crystal, space group, theory, magnetization M [μB/atom]
orthorhombic CoZn2In, "Pmmn, no. 59", r2SCAN+rVV10, 0.00
hexagonal Y2AgIn2, "P63/mmc, no. 194", DFT (r2SCAN), 0.00